Computed values

C on N's site next to Mg on Si's site in beta-Si3N4 (space group P63/m) (charge -1, on the N site with 3 Si at 1.73 Å) was studied in r2SCAN, where its Bader charge of N (one atom 2.2 Å from the defect's centre, the lower in value of 2 sorts there) equals -2.28 e, its Bader charge of N (one atom 2.2 Å from the defect's centre, the higher in value of 2 sorts there) equals -1.92 e, its Bader charge of Si (mean over 2 atoms 2.3 Å from the defect's centre) equals 3.00 e, its Bader charge of N (one atom 2.4 Å from the defect's centre) equals -2.29 e, its Bader charge of Si (one atom 2.7 Å from the defect's centre) equals 3.05 e and its Bader charge of N (one atom 2.7 Å from the defect's centre) equals -2.29 e.